Calculated properties

Task: estimate the r2SCAN + T-matrix and Boltzmann transport result for Mg in an interstitial position (Mg$_\text{i}$) in carbon (Fd$\bar{3}$m) (defect charge +2, concentration 1e20 cm⁻³, carrier-phonon scattering not included) (remark: this method missed its lab check on dopants that give free carriers).
Answer: reduction in lattice thermal conductivity at 300 K 76 % and Δ(1/κ) at 300 K 1.3 m K/kW

Q: What does PBEsol (partly with r2SCAN force constants) + T-matrix and Boltzmann transport give for substitutional As on the O site (As$_\text{O}$) in α-aluminum oxide (R$\bar{3}$c) (defects of charge -1 at 1×10²⁰ cm⁻³, no scattering by free electrons or holes, mean over crystal directions) (remark: the same calculation in r2SCAN missed its lab check on dopants that give free carriers; the defect's scattering is probably a little low)?
A: The reduction in lattice thermal conductivity at 300 K is 35 % and the Δ(1/κ) at 300 K is 15 m K/kW.